Computed values

Task: estimate the r2SCAN+rVV10 result for Cl6NbO4Pr3 (P6_3/m).
Answer: E_f -3.04 eV atom⁻¹

Q: What does r2SCAN give for AgRhTe4 (P21/c)?
A: The E_f is -0.26 eV atom⁻¹.

Q: What does optB88-vdW give for VBr3 (R-3)?
A: The E_f is -0.93 eV atom⁻¹.
Experimentally, it has a formation enthalpy of -433.5 kJ/mol (298 K).

Task: estimate the r2SCAN result for Dy3InN (Pm-3m).
Answer: E_f -1.20 eV atom⁻¹

Q: What does r2SCAN give for TiNi2Rh (P4/mmm)?
A: The E_f is -0.56 eV atom⁻¹.

Q: What does r2SCAN+rVV10 give for HgLi2Se4Si (I-42m)?
A: The E_f is -0.83 eV atom⁻¹.

Task: estimate the r2SCAN result for h-HfPRu (NM calculation).
Answer: E_f -1.14 eV atom⁻¹

Q: What does r2SCAN give for ordered Mg0.8Cd0.2S (R3m)?
A: The E_f is -1.48 eV atom⁻¹.

Task: estimate the r2SCAN result for Pd3Cu (R-3m).
Answer: E_f -0.04 eV atom⁻¹

Q: What does r2SCAN+rVV10 give for ordered MgSe0.75S0.25 (Pmm2)?
A: The E_f is -1.49 eV atom⁻¹.

Q: What does HSE06 give for lead lutetium tantalate (Fm-3m)?
A: The E_f is -2.34 eV atom⁻¹.

Q: What does r2SCAN give for Ni3RhSi8 (Pm-3m)?
A: The E_f is -0.41 eV atom⁻¹.

Task: estimate the HSE06 result for Mg4O9Sb2 (P-3c1).
Answer: E_f -2.21 eV atom⁻¹

Q: What does r2SCAN+rVV10 give for CoN3Pr2 (Immm)?
A: The E_f is -1.09 eV atom⁻¹.

Task: estimate the r2SCAN result for B3ScTa (Cmcm).
Answer: E_f -0.89 eV atom⁻¹

Q: What does r2SCAN give for AlCa2O6Ta (P2_1/c)?
A: The E_f is -3.37 eV atom⁻¹.